According to r2SCAN+rVV10, Ca3NF3 [Pm-3m] has a formation enthalpy of -3.12 eV/atom.